DFT results

HfO2(-111) (monoclinic, clean surface), O atom (bonded to H and C, and to Hf of the surface; donating an H bond to O) of intact adsorbed iPrOH, areal coverage of 0.76 per square nanometer / r²SCAN on r²SCAN+rVV10 geometries / Bader charge of O (ground state) -1.27 e / Bader charge of O (with the core hole, counting its charge) -0.77 e / adsorbate's gain of Bader electrons with the core hole (which overstates the charge transfer) 0.21
amorphous Si3N4 with 4.3×10¹⁴ cm⁻² NH2 and 4.3×10¹⁴ cm⁻² NH, reaction [C3H6Cl2Si]H* + RuO4 → [C3H6Cl2Si]ORuO2(OH)* at a full inhibitor layer of trichloro(propyl)silane (bound by Si(nPr)Cl3 + H* → SiC3H7Cl2* + HCl; 2.6 per nm²), less one molecule per cell,, lateral cell area: 1.16 nm² / rev-vdW-DF2//r²SCAN+rVV10 (remark: not checked against measurements; from a constrained structure, not a true saddle; its edge-sharing tetrahedra may be unusually reactive; one patch of a glass that a learned potential made; the slab has a lower form) / transition-state energy (relative to the separated reactants) 0.57 eV / activation barrier (from the adsorbed state) 0.98 eV
two H trapped at one O vacancy in amorphous Ga–Zn–O with an Ga:Zn cation ratio of 1:1, averaged over sites / HSE06 (relaxed in HSE06) (remark: a learned potential made the glass; not checked against measurements; the RPA puts such levels lower in energy) / transition level below conduction band (+2/0) 0.05 eV / transition level below conduction band (+2/0, after any downhill hop at each charge) 0.16 eV
F-loss channel forming SiOF2⁻ in DEA to gaseous SiF3O / CCSD(T)//ωB97X-D3(BJ) (remark: not checked against measurements) / thermochemical threshold energy at 0 K 2.69 eV